First-principles data

Task: estimate the PBEsol result for InGa3Al2P4As2 in Cm.
Answer: cell volume per atom 22 Å^3/atom

Q: What does PBEsol give for NaAg3HfS4 (sodium silver hafnium sulfide) in P-43m, no. 215?
A: The cell volume per atom is 24 Å^3/atom.